gas-phase reaction Bi(OH)2 → Bi(OH) + OH; PBE0-D3(BJ); R(Bi-O_LG) in the reactant, LG = leaving group 2.065 Å; total WMBO to the leaving ligand 0.81; inverse compliance constant of the breaking bond 268 N/m; Bader charge of the leaving ligand in the reactant -0.60 e; non-ZPE-corrected dissociation energy to fragments in their unrelaxed geometries 310 kJ mol⁻¹
gas-phase reaction BiCl2(OEt) → BiCl2 + OEt; PBE0-D3(BJ); R(Bi-O_LG) in the reactant, LG = leaving group 2.026 Å; total WMBO to the leaving ligand 0.81; inverse compliance constant of the breaking bond 297 N/m; Bader charge of the leaving ligand in the reactant -0.55 e; non-ZPE-corrected dissociation energy to fragments in their unrelaxed geometries 284 kJ mol⁻¹